DFT results

Pb₂IrNaO₆ (R3), neutral Na vacancy defect, 40-atom host supercell
functional: DFT (LDA)
N(E) within ~0.4 eV of EF: 0.408 states/eV per atom

NiPt₄Ba₂Ge₃ (P-4m2), neutral Pt vacancy defect (site 2 of 3), 30-atom host supercell
functional: r2SCAN+SOC
N(E) within ~0.4 eV of EF: 0.716 states/eV per atom

6H-FeBaO₃
functional: r2SCAN+rVV10
N(E) within ~0.4 eV of EF: 0.233 states/eV per atom
DOS spin polarization near EF: -90.68 %
largest on-site spin moment: 3.767 Bohr magnetons

GaRuSr₂N (P4/mmm)
functional: DFT-PBEsol
N(E) within ~0.4 eV of EF: 0.484 states/eV per atom